Computed values

O₄TaW (Pmn2₁); GGA-PBE; volume: 12 Å³/atom
Pb₂S₄Se₃Si₂Te, 2D sheet; GGA-PBE; mean distance to the nearest neighbour: 2.390 Å; height between the outermost atoms: 4.906 Å; lattice constant a: 7.108 Å; lattice constant b: 14.97 Å; mean distance from the Pb site to its 6 nearest neighbours: 3.044 Å
Li2TaNbO6 (R-3), -3.6% uniaxial strain along [0001]; GGA-PBEsol (remark: without LO-TO splitting); highest zone-center phonon: 906 cm-1
MgNa₂Sn (P6₃/mmc); BLYP; formation energy: -0.3 eV/atom